First-principles data

Mg4Rh3Au (R-3m) was studied in DFT-r2SCAN, where its energy width ΔE of the hyperbolic window equals 0.00 eV and its mean imaginary part of the interband dielectric function from 800 to 2500 nm equals 25.